| Compound | Space group | System | Method | Result |
|---|---|---|---|---|
| MnFe2Si | Fm-3m | - | GGA-PBEsol | density of electronic states g(E) within roughly 0.2 eV on either side of the Fermi level 1.003 states/eV per atom; average Fermi velocity 1.343 10⁵ m/s; spin polarisation near the Fermi level 98.03 %; maximum local spin moment 2.429 μ_B |
| GaAl3N4 | P-43m | +1% biaxial strain in the (001) plane | GGA-PBE | static dielectric constant 9.2 |